Simulation summary

crystal & space group & system & functional & theoretical band gap [eV] & measured \\
\hline
orthorhombic GdScO3 & - & - & DFT-HSE06 & 6.1 & - \\
diamond cubic Si & Fd-3m & - & DFT-HSE06 & 1.2 & band gap 1.11 eV (300 K) \\
C1b NiMnSb & - & (110) surface plane, 10.4 Å film & DFT-PBE & 0.0 & bulk NiMnSb (C1_b half-Heusler, F-43m): band gap 0 eV (metallic, no gap) \\
2H-SiC & P63mc & (10-10) surface plane, 8.0 Å film, hydrogen-capped & HSE06@PBE & 4.0 & bulk SiC (2H, P63mc): band gap 3.2 eV \\